Calculated properties

When the gas-phase reaction IrI2 → IrI + I is calculated with PBE0-D3(BJ) (remark: spin-orbit coupling is treated only roughly), the interatomic distance from iridium to the iodine atom of the leaving ligand in the reactant is 2.481 Å, the total Wiberg-Mayer bond order to the dissociating ligand is 0.98, the relaxed force constant of the dissociating bond is 221 N/m, the net charge on the dissociating ligand in the undissociated reactant from Bader analysis is -0.16 e and the electronic dissociation energy with fragments kept at their geometries in the reactant is 322 kJ/mol.
When HfO2:Ca (Pca2₁, 3.12% cation-site substitution, 1.56% of O sites vacant for charge balance) (single-domain (111) epitaxial film at +3% in-plane biaxial strain, single Hf31CaO63 SQS, 1 ∥ long axis, 3 ∥ polarization defined relative to the fluorite phase) is calculated with r2SCAN (remark: not checked against measurements; functionals disagree widely), the 33 component of the piezoelectric stress tensor e is -2.13 C/m².
When the reaction H2(g) + C2H5* → H* + C2H6(g) (exchange with a surface group; the molecule's H atom bonds to the surface group's C atom, and the rest of the molecule stays on the surface) at a surface Ga atom on (0001) surface of GaN, hydrogen-terminated away from the reaction site (0.75 ML H coverage, H on an adjacent Ga, 1.05 nm² surface cell) is calculated with transition-state theory on ωB97M-V//r2SCAN+rVV10 (remark: not checked against measurements), the log10 r (r in s⁻¹ per free site), from the gas phase at 1 Torr and 700 °C is -1.9, the log10 r (r in s⁻¹ per free site), from the gas phase at 1 Torr and 900 °C is -0.9 and the log10 r (r in s⁻¹ per free site), from the gas phase at 1 Torr and 1100 °C is -0.2.
We ran transition-state theory on optB88-vdW//r2SCAN+rVV10 (no better than guessing on published processes) on the initial uptake of MoO2Br2 after the inhibitor aniline (100 Pa; a full layer wherever it stays) on adsorbate-free TiN(100) paired with non-crystalline SiO2 bearing 4.1 OH per square nanometre (gas-phase precursor at a pressure of 10 Pa) (remark: r2SCAN+rVV10 missed its lab check on sticking probabilities; first steps on ideal surfaces, not a film's selectivity; one patch of a glass that a learned potential made; the limits are for a further step that takes 1 s or no time; the slab has a lower form; this approach missed its lab check on selectivity; uptake on TiN(100) is rough) and found that its lower limit of log10 of the uptake rate on TiN(100) over that on SiO2 at 250 °C is -7.8, its lower limit of log10 of the uptake rate on TiN(100) over that on SiO2 at 400 °C is -6.0, its lower limit of log10 of the uptake rate on TiN(100) over that on SiO2 at 550 °C is -4.9, its upper limit of log10 of the uptake rate on TiN(100) over that on SiO2 at 250 °C is -4.9, its upper limit of log10 of the uptake rate on TiN(100) over that on SiO2 at 400 °C is -3.8 and its upper limit of log10 of the uptake rate on TiN(100) over that on SiO2 at 550 °C is -3.1.
When an isolated N adatom on Fe(100) is calculated with r2SCAN+rVV10 (remark: not checked against measurements), the adatom adsorption energy, E_ads = E(slab+atom) − E(slab) − E(atom) is -6.356 eV.
When the reaction Nb(SiH3)Cl4(g) + e⁻ → NbCl4(g) + SiH3⁻(g) is calculated with PBE0-D3(BJ)//ωB97X-D3(BJ) (remark: not checked against measurements), the thermodynamic threshold energy at 0 K is 0.07 eV.
When the gas-phase dissociative ionization e⁻ + HfPhCl3 → HfCl3⁺ + Ph + 2 e⁻ is calculated with PBE0-D3(BJ)//ωB97X-D3(BJ) (remark: not checked against measurements), the thermodynamic threshold energy at 0 K is 11.51 eV.
When In adatom on free-standing 1L 1H-TaS2 with one top-face S atom exchanged for O (at the energy maximum along the penetration reaction coordinate) is calculated with rev-vdW-DF2, the out-of-plane position relative to the sheet center plane is -2.02 Å, the Bader charge of In is 1.03 e, the Hirshfeld-partitioned spin magnetization on In is 0.00 μB, the total spin moment M_tot is 0 μB, the r_min(In–S) is 2.35 Å and the r_min(In–Ta) is 3.01 Å.